First-principles data

amorphous HfO2 surface bearing 6.7 OH groups per nm², reaction O-H* + Hf(NMe2)4 → O-Hf(NMe2)3* + HNMe2 (Hf(NMe2)4 = tetrakis(dimethylamido)hafnium) at a full inhibitor layer of imidazole (bound by imidazole + OH* → C3H3N2* + H2O; 3.3 per nm²), A = 1.19 nm², P = 10 Pa by transition-state theory on r2SCAN+rVV10 (remark: not checked against measurements; one patch of a glass that a learned potential made; with estimated vibrations) → lg(A/s⁻¹) for the forward reaction of the adsorbed reactant, T = 250 °C 13.1, decadic logarithm of the reverse reaction rate constant, k in s⁻¹, at 250 °C 11.4, lg of the reactive collision probability at the surface at 250 °C 0.0
TiN(111) with 1 ML of O in the next N positions and H on 1/3 of the O, holding the O-MoOCl3* left by O-H* + MoOCl4 → O-MoOCl3* + HCl, reaction MoOCl3* + H2 → MoHOCl2* + HCl, supercell area of 0.93 nm² by r2SCAN+rVV10 (remark: the precursor's own reaction is doubtful; the reference surface relaxed to a lower form) → dTS(H–Cl) of the bond formed in the reaction 1.56 Å, dTS(Mo–H) of the bond formed in the reaction 1.81 Å, H-H distance at the transition state, for a bond that the reaction breaks 1.01 Å, dTS(Mo–Cl) of the bond cleaved in the reaction 3.03 Å, TS imaginary frequency (lower bound) 257 1/cm, ZPE contribution to the energy of the transition state measured from the separated reactants 0.09 eV
bare Ru(0001) surface, reaction Hf(NMe2)4 → Hf(NMe2)3* + NMe2* (Hf(NMe2)4 = tetrakis(dimethylamido)hafnium) at a full inhibitor layer of benzenethiol (bound by PhSH → C6H5S* + ½ H2; 1.9 per nm²), A = 1.57 nm², P = 10 Pa by transition-state theory on optB88-vdW//r2SCAN+rVV10 (remark: not checked against measurements; an unconfirmed saddle; the inhibitors move aside, over an unknown barrier; the product can fall back, so it assumes a further step that takes 1 s; with estimated vibrations) → log10 of the net turnover frequency in s⁻¹ at 150 °C, neglecting competing reactions -17.3, log10 of the net turnover frequency in s⁻¹ at 250 °C, neglecting competing reactions -17.4, log10 of the net turnover frequency in s⁻¹ at 350 °C, neglecting competing reactions -17.8
bare W(110), reaction [C8H17S]* + HfCl4 → Cl* + [C8H17S]HfCl3* at a full inhibitor layer of 1-octanethiol (bound by OctSH → C8H17S* + ½ H2; 6.1 per nm²), less one molecule per cell,, 1.48 nm² cell, gas at 10 Pa by transition-state theory on r2SCAN+rVV10 (remark: not checked against measurements; from a constrained structure, not a true saddle; the product can fall back, so it assumes a further step that takes 1 s; the top may be a constrained point on the way into the layer; with estimated vibrations) → log10 of the net turnover frequency in s⁻¹ at 150 °C, neglecting competing reactions -15.4, log10 of the net turnover frequency in s⁻¹ at 250 °C, neglecting competing reactions -13.8, log10 of the net turnover frequency in s⁻¹ at 350 °C, neglecting competing reactions -13.8
bare Co(0001) surface, reaction HfCpCl3 → HfCl3* + C5H5* (HfCpCl3 = trichloro(cyclopentadienyl)hafnium), supercell area of 0.84 nm² by rev-vdW-DF2//r2SCAN+rVV10 (remark: r2SCAN+rVV10 missed its lab check on barriers; from a constrained structure, not a true saddle) → Ea from the adsorbed state 0.79 eV, transition-state energy relative to the separated reactants -0.94 eV
amorphous MoO3 with 4.1 OH per nm² (a model of molybdenum's native oxide), reaction O-[C6H11]* + Ru(EtCp)2 → O-Ru(EtCp)* + [C6H11]EtCp (Ru(EtCp)2 = bis(ethylcyclopentadienyl)ruthenium) at a full inhibitor layer of 3-hexyne (bound by hexyne + H* → C6H11*; 2.7 per nm²), less one molecule per cell,, 1.46 nm² cell, gas at 10 Pa by transition-state theory on rev-vdW-DF2//r2SCAN+rVV10 (remark: not checked against measurements; one patch of a glass that a learned potential made; with estimated vibrations) → log10 of the net turnover frequency in s⁻¹ at 150 °C, neglecting competing reactions -36.3, log10 of the net turnover frequency in s⁻¹ at 250 °C, neglecting competing reactions -29.6, log10 of the net turnover frequency in s⁻¹ at 350 °C, neglecting competing reactions -25.0
bare Cu(111) surface, reaction Ru(EtCp)2 → C14H17Ru* + H* (by C-H scission; Ru(EtCp)2 = bis(ethylcyclopentadienyl)ruthenium) at a full inhibitor layer of 1-hexene (bound by BuCHCH2 → C6H11* + ½ H2; 2.7 per nm²), A = 1.48 nm², P = 10 Pa by transition-state theory on optB88-vdW//r2SCAN+rVV10 (remark: not checked against measurements; an unconfirmed saddle; assumes that the H is carried off; with estimated vibrations) → log10 of the net turnover frequency in s⁻¹ at 150 °C, neglecting competing reactions -6.8, log10 of the net turnover frequency in s⁻¹ at 250 °C, neglecting competing reactions -5.6, log10 of the net turnover frequency in s⁻¹ at 350 °C, neglecting competing reactions -4.8
methyl-functionalized amorphous SiO2 (model of SiOCH) with 2.8 Si-CH3/nm² and 1.4 OH/nm², reaction O-[C3H9Si]* + TiI4 → O-TiI3* + [C3H9Si]I at a full inhibitor layer of (dimethylamino)trimethylsilane (bound by SiMe3(NMe2) + H* → SiC3H9* + C2H7N; 0.7 per nm²), supercell area of 1.45 nm² by r2SCAN+rVV10 (remark: not checked against measurements; one patch of a glass that a learned potential made; the slab may have a lower form) → transition-state energy relative to the separated reactants 1.61 eV, Ea from the adsorbed state 2.21 eV, ΔEr for forming the adsorbed products from the non-interacting reactants -0.46 eV, reaction energy including product desorption, relative to the separated reactants -0.03 eV
bare Mo(110), Mo(CO)6 adsorbed on a full inhibitor layer of hexanethiol (bound by HexSH → C6H13S* + ½ H2; 5.9 per nm²), less one molecule per cell,, 1.54 nm² cell by rev-vdW-DF2//r2SCAN+rVV10 (remark: not checked against measurements; the reference layer relaxed to a lower form) → adsorption energy of the intact molecule, negative when bound -0.22 eV
a-Si3N4 (F: 4.3 nm⁻², NH: 4.3 nm⁻²), reaction N-H* + Ru(PhEt)(Et-chd) → N-Ru(Et-chd)(PhEt·H)* (Ru(PhEt)(Et-chd) = (1-ethyl-1,4-cyclohexadiene)(ethylbenzene)ruthenium), supercell area of 1.16 nm² by r2SCAN+rVV10 (remark: this method missed its lab check on barriers; a higher saddle may lie on the way; a lower path may exist; its edge-sharing tetrahedra may be unusually reactive; one patch of a glass that a learned potential made; the slab has a lower form) → transition-state energy relative to the separated reactants 1.42 eV
amorphous Al2O3 surface bearing 7.2 OH groups per nm², reaction C7H5O2* + H* → PhCOOH at a full inhibitor layer of benzoic acid (bound by PhCOOH + OH* → C7H5O2* + H2O; 4.5 per nm²), supercell area of 1.11 nm² by ωB97M-V//r2SCAN+rVV10 (remark: r2SCAN+rVV10 missed its lab check on layers' densities and losses; one patch of a glass that a learned potential made; the saddle may be that of another motion; the slab has a lower form) → reaction barrier 1.18 eV